First-principles data

Calculations on the Cd0.8125Zn0.1875Se/Zn0.1875Cd0.5Mg0.3125S0.4375Se0.5625 heterojunction on InP(001) with HSE06 + spin-orbit coupling yield a band offset CBM(Zn0.1875Cd0.5Mg0.3125S0.4375Se0.5625) − CBM(Zn0.1875Cd0.8125Se) of 0.437 eV, a band offset VBM(Zn0.1875Cd0.8125Se) − VBM(Zn0.1875Cd0.5Mg0.3125S0.4375Se0.5625) of 0.464 eV, a theoretical E_g(Cd0.8125Zn0.1875Se) of 1.46 eV and a theoretical E_g(Zn0.1875Cd0.5Mg0.3125S0.4375Se0.5625) of 2.36 eV.
Calculations on the AlAs/Al0.6875In0.3125As heterojunction on AlAs(001) with HSE06 + spin-orbit coupling yield a band offset CBM(In0.3125Al0.6875As) − CBM(AlAs) of 0.0932 eV, a band offset VBM(AlAs) − VBM(In0.3125Al0.6875As) of -0.310 eV, a theoretical E_g(AlAs) of 1.99 eV and a theoretical E_g(Al0.6875In0.3125As) of 1.78 eV.
With HSE06 + spin-orbit coupling, we obtain for the In0.3125Al0.6875As0.6875Sb0.3125/Al0.9375Ga0.0625As0.1875Sb0.8125 heterojunction on InP0.8125Sb0.1875(110) a band offset CBM(Al0.9375Ga0.0625As0.1875Sb0.8125) − CBM(In0.3125Al0.6875As0.6875Sb0.3125) of 0.261 eV, a band offset VBM(In0.3125Al0.6875As0.6875Sb0.3125) − VBM(Al0.9375Ga0.0625As0.1875Sb0.8125) of -0.221 eV, a theoretical E_g(In0.3125Al0.6875As0.6875Sb0.3125) of 1.30 eV and a theoretical E_g(Al0.9375Ga0.0625As0.1875Sb0.8125) of 1.34 eV.
With HSE06 + spin-orbit coupling, we obtain for the Ga0.4375In0.5625As/In0.75Al0.25As0.625P0.375 heterojunction on InAs(001) a band offset CBM(In0.75Al0.25As0.625P0.375) − CBM(In0.5625Ga0.4375As) of 0.417 eV, a band offset VBM(In0.5625Ga0.4375As) − VBM(In0.75Al0.25As0.625P0.375) of 0.273 eV, a theoretical E_g(Ga0.4375In0.5625As) of 0.208 eV and a theoretical E_g(In0.75Al0.25As0.625P0.375) of 0.897 eV.